Computed values

N2O on GaN(0001) terminated by a 3:1 mix of OH and H2O on the top Ga atoms (associative (non-dissociative) adsorption at 0.95 nm⁻²) was studied in r2SCAN+rVV10 (remark: the slab has an unscreened polarization field; the surface is metastable, as it has a lower form), where its net Bader charge on the adsorbate equals -0.01 e and its vacuum level shift on adsorption equals -0.04 eV.
Within rev-vdW-DF2, NH2NH adsorbed on Mo(110) precovered with 2.3 acac per nm² (1.75 nm² cell, acac: acetylacetonate) (remark: the layer has a lower arrangement that the search missed) is found to have a net Bader charge on the adsorbate of -0.48 e, a work function change on adsorption of -0.31 eV and a highest harmonic wavenumber of the adsorbate of 3333 cm-1.
Al(CH3CH(CH2)CH3)3 adsorbed on Al-terminated RuAl(100) precovered with 22.3 Ru per nm² (1.61 nm² cell) was studied in rev-vdW-DF2 (remark: a bond is so stretched that an adsorbate may be little more than its pieces; an adsorbed state may be short-lived; it may split as it lands; the search may have missed a lower arrangement of the layer), where its net Bader charge on the adsorbate equals 0.58 e, its work function change on adsorption equals -0.88 eV and its highest harmonic wavenumber of the adsorbate equals 3003 cm-1.
CH3NH on θ-CuAl2(101), Al/Cu termination was studied in rev-vdW-DF2, where its net Bader charge on the adsorbate equals -0.69 e, its work function change on adsorption (one adsorbate per 1.41 nm²) equals -0.34 eV and its highest harmonic wavenumber of the adsorbate equals 3367 cm-1.
CH3CH2CH2 on Al/Cu-terminated η2-CuAl(001) (axis setting b < c < a) was studied in rev-vdW-DF2, where its net Bader charge on the adsorbate equals -0.73 e, its work function change on adsorption (one adsorbate per 1.23 nm²) equals 0.01 eV and its highest harmonic wavenumber of the adsorbate equals 3000 cm-1.
COOH adsorbed on Ru(10-15) precovered with 8.9 CO per nm² (1.35 nm² cell) was studied in rev-vdW-DF2 (remark: the layer rearranges into a higher form than its reference, and a lower one may exist; the search may have missed a lower arrangement of the layer), where its net Bader charge on the adsorbate equals -0.30 e, its work function change on adsorption equals -0.48 eV and its highest harmonic wavenumber of the adsorbate equals 3495 cm-1.
Within rev-vdW-DF2, SiH3CH3 adsorbed on a silicon-terminated TaSi2(10-12) slab precovered with 17.7 tantalum atoms per nm² (slab area 1.53 × 10⁻¹⁴ cm² per cell) (remark: it may split as it lands; the layer has a lower arrangement that the search missed) is found to have a net Bader charge on the adsorbate of -1.01 e, a work function change on adsorption of -0.11 eV and a highest harmonic wavenumber of the adsorbate of 3037 cm-1.
NO adsorbed on α-cristobalite SiO2(101) with 4.9 F per nm² (associative (non-dissociative) adsorption at 0.61 nm⁻²) was studied in r2SCAN+rVV10, where its net Bader charge on the adsorbate equals 0.01 e, its vacuum level shift on adsorption equals -0.06 eV and its magnitude of the adsorbate's Hirshfeld spin moment equals 0.97 μB.
Rh(hfac)(CO)2 adsorbed on Rh(111) precovered with 11.4 Al per nm² (1.57 nm² cell, hfac: hexafluoroacetylacetonate) was studied in rev-vdW-DF2 (remark: the surface itself rearranges; it may split as it lands; the layer has a lower arrangement that the search missed; the search may have missed a lower arrangement of the layer), where its net Bader charge on the adsorbate equals -3.71 e, its work function change on adsorption equals 0.36 eV and its highest harmonic wavenumber of the adsorbate equals 3105 cm-1.
CO adsorbed on a silicon-terminated NbSi2(10-12) slab precovered with 11.7 oxygen atoms per nm² (slab area 1.53 × 10⁻¹⁴ cm² per cell) was studied in rev-vdW-DF2 (remark: the surface itself rearranges; the layer rearranges into a higher form than its reference, and a lower one may exist; the layer has a lower arrangement that the search missed; may include a further rebuilding of the surface), where its net Bader charge on the adsorbate equals -0.41 e, its work function change on adsorption equals 0.19 eV and its highest harmonic wavenumber of the adsorbate equals 1918 cm-1.
WF6 on clean GaSb(110) (associative (non-dissociative) adsorption at 0.63 nm⁻²) was studied in r2SCAN+rVV10 (remark: the gap nearly closes, so it's sensitive to the cell and method), where its net Bader charge on the adsorbate equals -0.26 e and its vacuum level shift on adsorption equals 0.10 eV.
Within rev-vdW-DF2, HCO adsorbed on the (211) face of iridium after preadsorption of 1.6 C5H4CH3 groups per nm² (slab area 1.82 × 10⁻¹⁴ cm² per cell) is found to have a net Bader charge on the adsorbate of -0.40 e, a work function change on adsorption of -0.02 eV and a highest harmonic wavenumber of the adsorbate of 2871 cm-1.